First-principles data

tetragonal Cd1 Cu2 O3 in #119 by MACE-MPA-0 (machine-learned potential) (remark: doubtful: it relaxed to a cell whose proportions differ from the given one's by over 8%) → volume 13.0 Å³/atom